With PBEsol, we obtain for rhombohedral GaAl2P3 [#146] a ΔEf of -0.52 eV/atom.